Crystal; Symmetry; System; Method; Remark; Result
BiLi2O6V; P4/m, #83; at the lattice parameters of Li2BiNbO6; WC; doubtful; density of states within about 0.2 eV of the Fermi level 0.207 states/eV per atom
BiIn2SbTe6; -; nanosheet, uniaxial Δa/a0 = +2%, with a the shortest lattice vector; DFT (PBEsol); -; ionization potential 5.3 eV
MgGeP2; Pna21; -; SevenNet-l3i5 (machine-learned potential); -; volume 23 Å³ per atom
GeSi10Sn; Cm, #8; -; HSE06 hybrid DFT; -; theoretical band gap 0.8 eV
CaCeO7Zr2; Imma, #74; under biaxial strain of +3% in the (100) plane; DFT (PBE); -; theoretical band gap 1.0 eV
AgPd2FeO4; C2/m; -3% biaxial strain in the (001) plane; CHGNet 0.3.0 (machine-learned potential); -; volume 14 Å³ per atom
Cd2HgS2Se; Imm2, #44; -; Stillinger-Weber (force field); -; volume 26 Å³ per atom
Ge2SeTe; -; sheet, +0.5% biaxial strain in its plane; HSE06@PBE; -; theoretical band gap 1.0 eV